Calculated properties

We ran GGA-PBEsol on perovskite-type CaZrO$_3$ (film orientation: (111), biaxial strain: +2%, SG: P21/c, axes: pseudocubic, a ≤ b ≤ c) (remark: the same calculation in PBEsol on the r2SCAN+rVV10 structure missed its lab check) and found that its high-frequency dielectric constant along a is 4.71, its high-frequency dielectric constant along b is 4.71 and its electronic (ion-clamped) permittivity along c is 4.65.
When perovskite-type SrSnO$_3$ ((110)-oriented film under -2% biaxial strain, Pnma phase, pseudocubic axes with a ≤ b) is calculated with PBEsol on r2SCAN+rVV10 geometries (remark: this method missed its lab check), the high-frequency dielectric constant along a is 4.38, the high-frequency dielectric constant along b is 4.38 and the electronic (ion-clamped) permittivity along c is 4.32.
We ran PBEsol on r2SCAN+rVV10 geometries on rutile-structured TiO$_2$ ((110) film at -3% biaxial strain, space group Imma, the ideal rutile cell's axes a ≤ b) (remark: this method missed its lab check; functionals give different space groups) and found that its high-frequency dielectric constant along a is 6.87, its high-frequency dielectric constant along b is 6.87 and its electronic (ion-clamped) permittivity along c is 8.26.
When rutile-structured TiO$_2$ ((001) film strained 25% of the way to the lattice of MoO2, space group I212121, the ideal rutile cell's axes a ≤ b) is calculated with PBEsol on r2SCAN+rVV10 geometries (remark: this method missed its lab check; its symmetry isn't settled), the high-frequency dielectric constant along a is 7.04, the high-frequency dielectric constant along b is 7.04 and the electronic (ion-clamped) permittivity along c is 8.75.
We ran PBEsol on r2SCAN+rVV10 geometries on rutile-structured TiO$_2$ ((110) film strained 50% of the way to the lattice of RuO2, space group Cmm2, the ideal rutile cell's axes a ≤ b) (remark: this method missed its lab check) and found that its high-frequency dielectric constant along a is 7.60, its high-frequency dielectric constant along b is 7.60 and its electronic (ion-clamped) permittivity along c is 8.67.
When rutile TiO2 with 1 Y for Ti and 1 F for O in 8 formula units (lowest arrangement found, stress-free, space group Cm, the ideal rutile cell's axes a ≤ b) is calculated with PBEsol on r2SCAN+rVV10 geometries (remark: this method missed its lab check), the high-frequency dielectric constant along a is 6.14, the high-frequency dielectric constant along b is 6.14 and the electronic (ion-clamped) permittivity along c is 6.94.
We ran LDA on rutile TiO2 with 2 Bi for Ti and 1 O vacancy in 16 formula units (lowest arrangement found, stress-free, space group Cm, the ideal rutile cell's axes a ≤ b) (remark: the same calculation in PBEsol on the r2SCAN+rVV10 structure missed its lab check; the rutile cell can't hold a distortion that may lower it) and found that its high-frequency dielectric constant along a is 7.36, its high-frequency dielectric constant along b is 7.36 and its electronic (ion-clamped) permittivity along c is 8.52.
When an anatase-phase TiO$_2$/GeO$_2$ superlattice with (100) interfaces (1 and 1 cation planes in turn, stress-free, space group P21/m, the ideal anatase cell's axes) is calculated with LDA (remark: the same calculation in PBEsol on the r2SCAN+rVV10 structure missed its lab check), the high-frequency dielectric constant along a is 5.32, the high-frequency dielectric constant along b is 5.31 and the electronic (ion-clamped) permittivity along c is 5.10.
We ran LDA on anatase-phase TiO$_2$ in which 2 Mg and 4 Ta replace Ti atoms in a cell of 12 formula units (energetically most favorable arrangement found, stress-free (P$\bar{1}$), referred to the ideal anatase cell with a ≤ b) (remark: the same calculation in PBEsol on the r2SCAN+rVV10 structure missed its lab check) and found that its high-frequency dielectric constant along a is 5.65, its high-frequency dielectric constant along b is 5.62 and its electronic (ion-clamped) permittivity along c is 5.19.
We ran GGA-PBEsol on perovskite BaZrO3 ((001) film at -2% biaxial strain, space group I4/mcm, pseudocubic axes a ≤ b) (remark: the same calculation in PBEsol on the r2SCAN+rVV10 structure missed its lab check) and found that its high-frequency dielectric constant along a is 4.94, its high-frequency dielectric constant along b is 4.94 and its electronic (ion-clamped) permittivity along c is 5.00.
When perovskite-phase CaTiO$_3$ with 1 gallium and 1 niobium co-substituted for titanium in every 8 formula units (most favorable arrangement found, cell and ions relaxed, space group P1, referred to pseudo-cubic axes a ≤ b ≤ c) is calculated with PBEsol on r2SCAN+rVV10 geometries (remark: this method missed its lab check), the high-frequency dielectric constant along a is 5.85, the high-frequency dielectric constant along b is 5.90 and the electronic (ion-clamped) permittivity along c is 5.83.
When anatase TiO2 with 4 In for Ti and 4 Sb for Ti in 8 formula units (lowest arrangement found, stress-free, space group I-4m2, the ideal anatase cell's axes a ≤ b) is calculated with LDA (remark: the same calculation in PBEsol on the r2SCAN+rVV10 structure missed its lab check), the high-frequency dielectric constant along a is 4.20, the high-frequency dielectric constant along b is 4.20 and the electronic (ion-clamped) permittivity along c is 4.20.